LAK ΔSCF on r2SCAN geometries gives the nearest metal to an H on metal at an O vacancy holding two H (charge 0) in amorphous oxide of In and Zn in the atomic ratio 1:1 (remark: not checked against measurements; a learned potential made the glass; some sites aren't minima in HSE06; some sites include a lasting rearrangement of the glass) a highest zinc 2p binding-energy shift among the 5 sites occupied by zinc, with that element's mean in the defect-free film taken as zero of 0.34 eV and a 1-standard-deviation spread of the Zn 2p XPS chemical shift over the 5 sites at which that atom is zinc of 0.25 eV.
r2SCAN ΔSCF predicts that a Zn atom (with a share of the trapped electrons; neighbours O at 2.07, 2.12 and 2.15 Å; nearest metal Ga at 2.34 Å; 3.4 Å from the defect) at interstitial H (charge -1; as a hydroxyl; nearest metals Ga at 2.3 Å, Zn at 2.5 Å, Ga at 2.5 Å, Ga at 2.8 Å and Zn at 3.0 Å) in amorphous In-Ga-Zn oxide (In:Ga:Zn = 1:1:2) (remark: not checked against measurements; a learned potential made the glass; metals trap two of the electrons, and in HSE06 such forms are almost never as stable as charge +1; includes a lasting rearrangement of the glass; without the cell's charged background, about 0.2 eV higher per unit of positive charge) has a ΔBE(Zn 2p) relative to the Zn mean in the defect-free film of 0.40 eV.
r2SCAN ΔSCF predicts that W on In's site next to Zn on In's site in bixbyite In2O3 (Ia-3) (charge +2, on the In site with 6 O at 2.13 to 2.23 Å, atom: Zn with 4 O at 1.96 to 2.15 Å, part of the defect) (remark: such values missed their lab check, which had only other elements) has a Zn 2p core-level shift with respect to Zn_In in the -1 charge state of 1.34 eV, an initial-state contribution to the Zn 2p core-level shift relative to substitutional Zn on the In site in charge state -1 of 1.53 eV and a final-state contribution to the Zn 2p core-level shift relative to Zn on the In site in charge state -1 of -0.19 eV.
PBEsol ΔSCF on HSE06 geometries gives an added Zn atom (bonded to 4 O at 1.92 to 2.11 Å; 2.1 Å into the amorphous Al2O3 from the interface) at Zn on Al's site (charge -1; 2.1 Å into the amorphous Al2O3 from the interface) in a stack of amorphous Al2O3 on amorphous InGaZn4O7 (remark: atoms' shifts narrowly missed their lab check; one small model of the interface; includes this model's interface dipole) a Zn 2p chemical shift from the average binding energy in the bulk-like region of the amorphous InGaZn₄O₇ in the absence of the defect of -0.20 eV, a Zn 2p binding energy shift due to initial-state effects, relative to the line averaged over the interior of the amorphous InGaZn₄O₇ before the defect is introduced of -0.52 eV and a core-hole relaxation contribution to the Zn 2p chemical shift vs. the defect-free a-InGaZn₄O₇ interior average of 0.32 eV.
HSE06 ΔSCF on r2SCAN geometries gives the nearest metal to an H on metal at interstitial H (charge -1) in a-In–Ga–Zn–O with cation ratio In:Ga:Zn = 1:4:1 (remark: not checked against measurements; a learned potential made the glass; without the cell's charged background, about 0.2 eV higher per unit of positive charge; some sites include a lasting rearrangement of the glass; most sites probably have a lower form) a ΔE_B(Zn 2p) relative to the Zn average in the defect-free film (minimum of 5 Zn sites) of -0.35 eV and a highest zinc 2p binding-energy shift among the 5 sites occupied by zinc, with that element's mean in the defect-free film taken as zero of 0.53 eV.
HSE06 ΔSCF on r2SCAN geometries gives a Zn atom (neighbours O at 1.90, 1.96 and 2.05 Å; H at 1.68 Å; nearest metal Zn at 2.79 Å; 1.68 Å from the defect) at an O vacancy holding two H (charge +2; as one H on metal and a hydroxyl; the missing O was bonded to 4 Zn; nearest metals Zn at 1.8 Å, Zn at 1.9 Å, Zn at 2.1 Å, Zn at 2.4 Å and Zn at 3.4 Å) in amorphous Ga-Zn oxide (Ga:Zn = 1:2) (remark: not checked against measurements; a learned potential made the glass; without the cell's charged background, about 0.2 eV higher per unit of positive charge) a ΔBE(Zn 2p) relative to the Zn mean in the defect-free film of 0.47 eV.
r2SCAN ΔSCF predicts that a Zn atom (neighbours O at 1.92, 1.96, 1.98 and 2.11 Å; nearest metal Ga at 2.69 Å; 3.39 Å from the defect) at interstitial H (charge +1; as a hydroxyl; nearest metals Ga at 2.5 Å, Zn at 2.6 Å, Ga at 3.2 Å, Zn at 3.3 Å and Ga at 3.3 Å) in amorphous Ga-Zn oxide (Ga:Zn = 2:1) (remark: not checked against measurements; a learned potential made the glass; includes a lasting rearrangement of the glass; without the cell's charged background, about 0.2 eV higher per unit of positive charge) has a ΔBE(Zn 2p) relative to the Zn mean in the defect-free film of 0.08 eV.
r2SCAN ΔSCF on HSE06 geometries predicts that a Zn atom (bonded to 4 O at 1.90 to 2.12 Å; 4.0 Å from the defect's centre; 2.1 Å into the amorphous In3GaZn2O8 from the interface) at an O vacancy with added 2 H (charge +4; 0.7 Å into the amorphous HfO2 from the interface) in a stack of amorphous In₃GaZn₂O₈ with an amorphous HfO₂ overlayer (remark: atoms' shifts narrowly missed their lab check; one small model of the interface; includes a wider rearrangement of the stack; the passivant doesn't stay bonded at the defect) has a Zn 2p core-level shift relative to the same atom in the defect-free structure of 0.80 eV.
r2SCAN ΔSCF predicts that a Zn atom (neighbours O at 1.98, 2.00, 2.08 and 2.14 Å; H at 1.87 Å; nearest metal In at 2.92 Å; 1.86 Å from the defect) at interstitial H (charge -1; as H on metal; nearest metals Zn at 1.9 Å, In at 1.9 Å, Zn at 2.1 Å, Zn at 2.2 Å and In at 3.4 Å) in amorphous In-Ga-Zn oxide (In:Ga:Zn = 2:1:3) (remark: not checked against measurements; a learned potential made the glass; usually not the lowest form at this charge; includes a lasting rearrangement of the glass; without the cell's charged background, about 0.2 eV higher per unit of positive charge) has a ΔBE(Zn 2p) relative to the Zn mean in the defect-free film of 0.03 eV.
LAK ΔSCF on r2SCAN geometries gives a Zn atom (neighbours O at 1.88, 1.96 and 2.02 Å; H at 1.68 Å; nearest metal Zn at 2.72 Å; 1.68 Å from the defect) at an O vacancy holding two H (charge +2; as one H on metal and a hydroxyl; the missing O was bonded to 1 In and 3 Zn; nearest metals Zn at 1.7 Å, In at 1.9 Å, Zn at 2.2 Å, Zn at 2.7 Å and In at 3.3 Å) in amorphous oxide of In and Zn in the atomic ratio 1:2 (remark: not checked against measurements; a learned potential made the glass; without the cell's charged background, about 0.2 eV higher per unit of positive charge) a ΔBE(Zn 2p) relative to the Zn mean in the defect-free film of 0.64 eV.
r2SCAN ΔSCF gives a Zn atom (neighbours O at 1.94, 2.00 and 2.01 Å; H at 1.74 Å; nearest metal Zn at 2.74 Å; 1.74 Å from the defect) at an O vacancy holding one H (charge +1; as H on metal; the missing O was bonded to 2 In and 1 Zn; nearest metals Zn at 2.0 Å, In at 2.1 Å, In at 2.5 Å, Zn at 2.8 Å and Zn at 3.2 Å) in amorphous oxide of In and Zn in the atomic ratio 1:5 (remark: not checked against measurements; a learned potential made the glass; without the cell's charged background, about 0.2 eV higher per unit of positive charge) a ΔBE(Zn 2p) relative to the Zn mean in the defect-free film of 0.25 eV.
LAK ΔSCF on r2SCAN geometries predicts that a Zn atom (with a share of the trapped electrons; neighbours O at 2.03, 2.09 and 2.36 Å; nearest metal Zn at 2.40 Å; 2.82 Å from the defect) at an O vacancy holding one H (charge -1; as H on metal; the missing O was bonded to 2 Ga and 2 Zn; nearest metals Ga at 1.7 Å, Zn at 2.1 Å, Ga at 2.3 Å, Zn at 2.4 Å and Zn at 2.8 Å) in amorphous oxide of Ga and Zn in the atomic ratio 1:1 (remark: not checked against measurements; a learned potential made the glass; it may ionize in a larger cell; metals trap two of the electrons; without the cell's charged background, about 0.2 eV higher per unit of positive charge) has a ΔBE(Zn 2p) relative to the Zn mean in the defect-free film of -0.19 eV.
HSE06 ΔSCF on r2SCAN geometries gives a Zn atom (with a share of the trapped electrons; neighbours O at 1.95, 2.10 and 2.12 Å; nearest metal Zn at 2.51 Å; 2.79 Å from the defect) at interstitial H (charge -1; as a hydroxyl; nearest metals Zn at 2.4 Å, Zn at 2.4 Å, Zn at 2.5 Å, Ga at 2.6 Å and Zn at 2.8 Å) in amorphous oxide of Ga and Zn in the atomic ratio 1:5 (remark: not checked against measurements; a learned potential made the glass; metals trap two of the electrons, and in HSE06 such forms are almost never as stable as charge +1; without the cell's charged background, about 0.2 eV higher per unit of positive charge) a ΔBE(Zn 2p) relative to the Zn mean in the defect-free film of -0.05 eV.
r2SCAN ΔSCF gives a Zn atom (neighbours O at 1.97, 1.99, 2.05, 2.09 and 2.43 Å; nearest metal In at 2.91 Å; 3.1 Å from the defect) at an O vacancy (charge +2; the missing O was bonded to 2 In and 1 Zn; nearest metals Zn at 1.5 Å, In at 2.1 Å, Zn at 2.7 Å, In at 2.9 Å and Zn at 3.1 Å) in amorphous oxide of In and Zn in the atomic ratio 2:1 (remark: not checked against measurements; a learned potential made the glass; without the cell's charged background, about 0.2 eV higher per unit of positive charge) a ΔBE(Zn 2p) relative to the Zn mean in the defect-free film of -0.17 eV.
HSE06 ΔSCF on r2SCAN geometries gives a Zn atom (with a share of the trapped electrons; neighbours O at 1.90, 2.03 and 2.15 Å; nearest metal Ga at 2.41 Å; 1.73 Å from the defect) at an O vacancy (charge 0; the missing O was bonded to 2 In, 1 Ga and 1 Zn; nearest metals Zn at 1.7 Å, Ga at 2.0 Å, In at 2.4 Å, In at 2.6 Å and Ga at 3.2 Å) in amorphous In-Ga-Zn oxide (In:Ga:Zn = 4:1:1) (remark: not checked against measurements; a learned potential made the glass) a ΔBE(Zn 2p) relative to the Zn mean in the defect-free film of 0.25 eV.
HSE06 ΔSCF on r2SCAN geometries gives a Zn atom (neighbours O at 1.95, 2.02 and 2.15 Å; H at 1.63 Å; nearest metal Zn at 3.09 Å; 1.63 Å from the defect) at two interstitial H from a split H2 (charge 0; as one H on metal and a hydroxyl; the metals nearest to either H are Zn at 1.6 Å, Zn at 1.7 Å, Zn at 2.5 Å, Zn at 2.5 Å and In at 2.7 Å) in amorphous oxide of In and Zn in the atomic ratio 1:3 (remark: not checked against measurements; a learned potential made the glass; includes a lasting rearrangement of the glass) a ΔBE(Zn 2p) relative to the Zn mean in the defect-free film of 0.26 eV.